Calculated properties

| Formula | Space group | System | Functional | Remark | Substitution energy [eV] |
|---|---|---|---|---|---|
| orthorhombic AlRhHf | Pnma | In replacing Al, 1 out of 8 | GGA-PBEsol | - | 0.96 |
| orthorhombic Al$_2$Zr$_5$Sb | Fmmm | Bi replacing Sb, 1 out of 4 | MACE-MPA-0 (machine-learned potential) | - | 0.86 |
| cubic PtRhGe | F$\bar{4}$3m | Pd replacing Rh, 1 out of 8 | SevenNet-l3i5 (machine-learned potential) | - | -0.02 |
| tetragonal Ag$_5$PO$_4$Se | P4/nmm | Sb replacing P, 1 out of 4 | HSE06 hybrid DFT | doubtful: it includes the strain energy of another functional's geometry | 5.47 |
| monoclinic Bi$_2$CuCsS$_4$ | P2$_1$/m | Te replacing S (next to 4 Bi), 1 out of 16 | r2SCAN meta-GGA | doubtful: the cells may differ in a second way, such as a distortion that only some of them made, so their differences needn't come from the stated change | 0.51 |
| rhombohedral Zr$_5$Sc$_3$N$_8$ | R$\bar{3}$m | C replacing N (next to 3 Sc and 3 Zr), 1 out of 16 | GGA-PBEsol | - | 2.21 |
| tetragonal Cu$_2$Pd$_3$W | P4/mmm | Ti replacing W, 1 out of 4 | HSE06 hybrid DFT | doubtful: it includes the strain energy of another functional's geometry | -1.41 |
| CoNi3Cu2Al6 | Amm2 | Ga substituting for Al (next to 6 Al, 2 Cu and 6 Ni), 1 in 12 | DFT-LDA | doubtful: it includes the strain energy of another functional's geometry | 0.53 |
| trigonal Pt$_3$TiS$_8$ | P$\bar{3}$m1 | Bi replacing Pt (site 1 of 2), 1 out of 12 | optB86b-vdW | doubtful: it includes the strain energy of another functional's geometry | 1.52 |
| rhombohedral Sc$_8$C$_3$Se$_3$O | R$\bar{3}$m | P replacing C, 1 out of 6 | r2SCAN meta-GGA | - | -0.76 |
| tetragonal Ir$_5$Mg$_2$B$_2$Ge | P4/mbm | C replacing B, 1 out of 8 | r2SCAN meta-GGA | - | 2.67 |
| vacancy-ordered double perovskite rubidium hexachlorostannate | Fm$\bar{3}$m | K replacing Rb, 1 out of 8 | PBEsol+D3(BJ) | doubtful: it includes the strain energy of another functional's geometry | 0.25 |